Simulation summary

## the transition state for diffusion of N into the Ni/Si-terminated NiSi(111) surface, axes b < a < c, the most weakly bound atom of an adsorbed layer of 5.2 N atoms/nm² (4 per cell), with the others left on the surface, between its most stable site on the surface and that up to 2.15 Å deep
rev-vdW-DF2 results
remark: the layer reconstructs the surface, and other reconstructions may be lower
h_N above the clean-surface top atomic plane: -0.70 angstrom
closest nitrogen–silicon contact distance: 1.70 angstrom
closest nitrogen–nickel contact distance: 1.91 angstrom
distance from N to its nearest N neighbor in the adlayer: 2.80 angstrom
net charge on nitrogen (Bader partitioning): -1.87 e

## Si-terminated NbSi2(10-12) surface with one Si atom at 4.1 Å depth replaced by N, N displaced from the lattice site after relaxation
rev-vdW-DF2 results
h_N above the clean-surface top atomic plane: -3.18 angstrom
N displacement from the ideal lattice site: 1.21 angstrom
closest nitrogen–silicon contact distance: 1.83 angstrom
closest nitrogen–niobium contact distance: 1.96 angstrom
net charge on nitrogen (Bader partitioning): -1.58 e
maximum host-atom displacement: 0.20 angstrom